Calculated properties

* strontium calcium phosphide Sr₂CaP₄ (Fdd2), (010) slab, 12.8 Å thick film: DFT-PBEsol surface energy per unit area 0.58 J/m²
* MgAuAg3 (Cmcm), (010) surface, 10.4 Å film: DFT-PBEsol surface energy per unit area 1.15 J/m²
* barium palladium germanide BaPd₄Ge₄ (I4/m), (001) slab, 7.2 Å thick film: MACE-MPA-0 (machine-learned potential) surface energy per unit area 0.67 J/m²
* Ba₂AuCu intermetallic (Fm-3m), (110) slab, 11.0 Å thick film: PET-OMAD-S (machine-learned potential) surface energy per unit area 0.35 J/m²
* Sc2CrC2 (C2/m), (001) surface, 5.5 Å film: hybrid DFT (HSE06) (remark: doubtful: it includes the strain energy of another functional's geometry) surface energy per unit area 1.94 J/m²
* Ti₂CrRh intermetallic (P4/mmm), (110) slab, 10.6 Å thick film: r2SCAN+rVV10 surface energy per unit area 2.33 J/m²
* indium zirconium fluoride In₂ZrF₆ (C2/m), (010) slab, 3.9 Å thick film: DFT-PBEsol surface energy per unit area 0.16 J/m²
* Co₄PdNi intermetallic (P3m1), (11-20) slab, 3.8 Å thick film: DFT (r2SCAN) surface energy per unit area 2.25 J/m²
* K2NiF4-type Sr₂VO₄ (001) surface, 18.9 Å thick film: DFT (r2SCAN) surface energy per unit area 0.72 J/m²
* Pd5Ag2 (C2/c), (001) surface, 3.6 Å film: EAM (force field) surface energy per unit area 1.70 J/m²
* RhBi4 (P4/nbm), (110) surface, 19.9 Å film: r2SCAN+SOC (remark: doubtful: it includes the strain energy of another functional's geometry) surface energy per unit area 0.39 J/m²
* potassium gold oxide KAuO₂ (Cmcm), (100) slab, 6.5 Å thick film: DFT (r2SCAN) surface energy per unit area 0.25 J/m²
* magnesium zinc oxide Mg₂ZnO₃ (Ama2), (010) slab, 4.0 Å thick film: MS1 (remark: doubtful: it includes the strain energy of another functional's geometry) surface energy per unit area 0.91 J/m²
* strontium telluride SrTe (P6₃/mmc), (10-10) slab, 4.0 Å thick film: PET-OMAD-S+D3(BJ) (machine-learned potential) surface energy per unit area 0.65 J/m²
* InGa₃ intermetallic (I4/mmm), (100) slab, 6.1 Å thick film: DFT (r2SCAN) surface energy per unit area 0.50 J/m²
* Na6OTe2 (P-3m1), (10-10) surface, 11.8 Å film: MS0 (remark: doubtful: it includes the strain energy of another functional's geometry) surface energy per unit area 0.40 J/m²
* potassium iridium bromide K₂IrBr₆ (C2/m), (001) slab, 11.9 Å thick film: DFT (LDA) (remark: doubtful: it includes the strain energy of another functional's geometry) surface energy per unit area 0.19 J/m²
* hafnium rhodium silicide HfRhSi (Pnma), (010) slab, 7.8 Å thick film: SevenNet-l3i5 (machine-learned potential) surface energy per unit area 1.96 J/m²
* NbPd intermetallic (C2/m), (100) slab, 4.5 Å thick film: MS1 (remark: doubtful: it includes the strain energy of another functional's geometry) surface energy per unit area 1.87 J/m²
* Cd₃Zn₂SeTe₄ (100) surface (I-4m2), 6.6 Å thick film: hybrid DFT (HSE06) surface energy per unit area 0.26 J/m²
* strontium zinc chloride SrZnCl₄ (I4₁/a), (001) slab, 14.3 Å thick film: PET-OMAD-S (machine-learned potential) surface energy per unit area 0.20 J/m²
* strontium calcium selenide SrCa₅Se₆ (C2/m), (010) slab, 6.3 Å thick film: r2SCAN+D3(BJ) surface energy per unit area 1.12 J/m²
* tungsten manganese silicide WMn₂Si (Fm-3m), (110) slab, 4.1 Å thick film: WC (remark: doubtful: it includes the strain energy of another functional's geometry) surface energy per unit area 2.89 J/m²
* palladium gold telluride Pd₅Au₂Te (I4/mmm), (100) slab, 8.1 Å thick film: DFT (r2SCAN) surface energy per unit area 1.18 J/m²
* Sc3Au2Cu (P4/mmm), (101) surface, 6.3 Å film: DFT-PBEsol surface energy per unit area 1.60 J/m²
* Mg₃Ir₂CuIn₃ intermetallic (P-62m), (10-10) slab, 6.6 Å thick film: hybrid DFT (HSE06) (remark: doubtful: it includes the strain energy of another functional's geometry) surface energy per unit area 1.31 J/m²
* hexagonal close-packed Sn (0001) surface, 21.3 Å thick film: MS0 surface energy per unit area 0.45 J/m² [experiment: Sn (I41/amd): mean surface energy = 0.685 J/m² (at the melting point)]
* Ti₂CoZn intermetallic (P4/mmm), (110) slab, 4.2 Å thick film: DFT-PBEsol surface energy per unit area 1.95 J/m²
* La₄YGa₅ intermetallic (P4/mmm), (110) slab, 10.3 Å thick film: AM05 (remark: doubtful: it includes the strain energy of another functional's geometry) surface energy per unit area 1.01 J/m²
* rock-salt SnTe (11-20) surface, 17.8 Å thick film: vdW-DF2 (remark: doubtful: it includes the strain energy of another functional's geometry) surface energy per unit area 0.20 J/m²
* Ba2Zr3O8 (C2/m), (110) surface, 17.2 Å film: DFT (LDA) (remark: doubtful: it includes the strain energy of another functional's geometry) surface energy per unit area 0.98 J/m²
* Ru3PtNi2 (Pmma), (100) surface, 5.6 Å film: HSEsol (remark: doubtful: it includes the strain energy of another functional's geometry) surface energy per unit area 2.95 J/m²